Sr2Bi2O2Se3 [C2/m], neutral Sr vacancy, Sr-rich
functional: DFT (r2SCAN)
energy of formation: 6.9 eV

In4P6N12S [Cm], neutral In vacancy, site 2a at 0 0 0, In-rich
functional: DFT (r2SCAN)
energy of formation: -1.2 eV

Ba2SiSe4 [P21/m, monoclinic], neutral vacancy on the Se sublattice, 4f site (0.01, 0.51, 0.28), under Se-rich conditions
functional: r2SCAN+rVV10
energy of formation: 2.6 eV

pentlandite-type Co8PdS8, neutral vacancy on the Co sublattice, Co-rich
functional: DFT (r2SCAN)
energy of formation: 0.7 eV